DFT results

## wurtzite GaN [P63mc], Cd on Ga's site next to interstitial Li, charge 0, atom: Li with 3 N at 1.95 to 1.97 Å, 5 Ga at 2.35 to 2.39 Å and 1 Cd at 2.40 Å, part of the defect
r2SCAN results
ground-state Bader charge of Li: 0.81 e